{"formula": "WSe2", "case": "selenium recoil atom, 2H, bonded to 3 W, 150 atoms at 0 K, r2SCAN+rVV10 lattice, kick [-0.11 -0.89 1 -0.55], 104° off bond, 1.2 Å impact parameter with the Se atom 4.9 Å ahead", "xc": "r2SCAN molecular dynamics", "greatest distance of the primary recoil atom from its original site for an initial kinetic energy of 6.91 eV [Å]": 1.89, "greatest distance of the primary recoil atom from its original site for an initial kinetic energy of 8.29 eV [Å]": 2.36, "greatest distance of the primary recoil atom from its original site for an initial kinetic energy of 9.95 eV [Å]": 2.71, "greatest distance of the primary recoil atom from its original site for an initial kinetic energy of 10.9 eV [Å]": 2.85}
{"formula": "AlF3", "case": "aluminum recoil atom, α-AlF3, 6-fold F-coordinated knock-on atom, 176-atom supercell, 0 K, kick direction about 3° from [10-10], 40° from the nearest bond, impact parameter 1.1 Å to the F atom 1.4 Å ahead", "xc": "r2SCAN molecular dynamics", "greatest distance of the primary recoil atom from its original site for an initial kinetic energy of 11.9 eV [Å]": 1.37, "greatest distance of the primary recoil atom from its original site for an initial kinetic energy of 14.3 eV [Å]": 1.93, "greatest distance of the primary recoil atom from its original site for an initial kinetic energy of 17.2 eV [Å]": 2.46, "greatest distance of the primary recoil atom from its original site for an initial kinetic energy of 20.6 eV [Å]": 2.72, "greatest distance of the primary recoil atom from its original site for an initial kinetic energy of 24.8 eV [Å]": 3.23, "greatest distance of the primary recoil atom from its original site for an initial kinetic energy of 29.7 eV [Å]": 3.76}
{"formula": "BN", "case": "boron recoil atom, h-BN structure, bonded to 3 N, 192-atom cell, 0 K, r2SCAN+rVV10 lattice parameters, PKA direction [-0.46 -0.54 1 -0.4] in four-index notation, 46° off-bond, 1.0 Å impact parameter on the N atom 1.0 Å ahead", "xc": "r2SCAN molecular dynamics", "greatest distance of the primary recoil atom from its original site for an initial kinetic energy of 11.9 eV [Å]": 1.32, "greatest distance of the primary recoil atom from its original site for an initial kinetic energy of 14.3 eV [Å]": 1.57, "greatest distance of the primary recoil atom from its original site for an initial kinetic energy of 17.2 eV [Å]": 1.93, "greatest distance of the primary recoil atom from its original site for an initial kinetic energy of 20.6 eV [Å]": 2.65, "greatest distance of the primary recoil atom from its original site for an initial kinetic energy of 22.6 eV [Å]": 3.00, "greatest distance of the primary recoil atom from its original site for an initial kinetic energy of 24.8 eV [Å]": 4.15}
{"formula": "GaP", "sg": "F-43m, cubic", "case": "gallium recoil atom, PKA bonded to 4 P, 144-atom supercell, 0 K, recoil along [0.34 0.92 -1], 49° from the direction to a bonded neighbor, impact parameter 1.0 Å relative to the Ga atom 3.7 Å ahead", "xc": "r2SCAN molecular dynamics", "greatest distance of the primary recoil atom from its original site for an initial kinetic energy of 6.91 eV [Å]": 2.25, "greatest distance of the primary recoil atom from its original site for an initial kinetic energy of 8.29 eV [Å]": 2.55, "greatest distance of the primary recoil atom from its original site for an initial kinetic energy of 9.95 eV [Å]": 2.94, "greatest distance of the primary recoil atom from its original site for an initial kinetic energy of 10.9 eV [Å]": 3.23, "greatest distance of the primary recoil atom from its original site for an initial kinetic energy of 11.9 eV [Å]": 4.58}
{"formula": "GaN", "sg": "P6_3mc, hexagonal", "case": "gallium recoil atom, wurtzite (B4), 4-fold coordinated by N, 192-atom box at 0 K, initial momentum tilted about 3° from [0001] and 3° from the bond vector toward a neighbor, with the N atom 1.9 Å ahead lying 0.1 Å off the recoil axis", "xc": "r2SCAN molecular dynamics", "greatest distance of the primary recoil atom from its original site for an initial kinetic energy of 35.7 eV [Å]": 2.03, "greatest distance of the primary recoil atom from its original site for an initial kinetic energy of 39.1 eV [Å]": 2.10, "greatest distance of the primary recoil atom from its original site for an initial kinetic energy of 42.8 eV [Å]": 2.17}
{"formula": "SiC", "sg": "P6_3mc, hexagonal", "case": "carbon recoil atom, 4H polytype, PKA on one of the inequivalent sites with 4 Si nearest neighbors, 192-atom supercell at 0 K, recoil along [0.45 0.55 -1 0.12], 26° from the direction to a bonded neighbor, impact parameter 0.8 Å with the C atom 3.0 Å ahead", "xc": "r2SCAN molecular dynamics", "greatest distance of the primary recoil atom from its original site for an initial kinetic energy of 11.9 eV [Å]": 0.97, "greatest distance of the primary recoil atom from its original site for an initial kinetic energy of 17.2 eV [Å]": 1.48, "greatest distance of the primary recoil atom from its original site for an initial kinetic energy of 20.6 eV [Å]": 2.11, "greatest distance of the primary recoil atom from its original site for an initial kinetic energy of 24.8 eV [Å]": 2.83, "greatest distance of the primary recoil atom from its original site for an initial kinetic energy of 29.7 eV [Å]": 3.22, "greatest distance of the primary recoil atom from its original site for an initial kinetic energy of 35.7 eV [Å]": 3.66}
{"formula": "HfO2", "case": "oxygen recoil atom, m-phase (baddeleyite), a < b < c, β = 99°, 3 hafnium neighbours, supercell of 192 atoms at 0 K, launched along [1 -0.98 0.34], 17° from pointing at a bonded neighbour, closest approach of the path line 0.6 Å to the Hf atom 2.0 Å ahead", "xc": "r2SCAN molecular dynamics", "greatest distance of the primary recoil atom from its original site for an initial kinetic energy of 35.7 eV [Å]": 2.67}
{"formula": "GaSb", "sg": "F-43m, cubic", "case": "antimony recoil atom, 144-atom simulation box at 0 K, 4 bonded Ga neighbours, knock-on along [0.32 -0.48 1] at 26° to the direction towards one of them, Ga atom 2.4 Å forward along the recoil axis and 1.2 Å off it", "xc": "r2SCAN molecular dynamics", "greatest distance of the primary recoil atom from its original site for an initial kinetic energy of 6.91 eV [Å]": 1.35, "greatest distance of the primary recoil atom from its original site for an initial kinetic energy of 8.29 eV [Å]": 1.58, "greatest distance of the primary recoil atom from its original site for an initial kinetic energy of 9.95 eV [Å]": 1.91, "greatest distance of the primary recoil atom from its original site for an initial kinetic energy of 10.9 eV [Å]": 2.16, "greatest distance of the primary recoil atom from its original site for an initial kinetic energy of 11.9 eV [Å]": 2.50}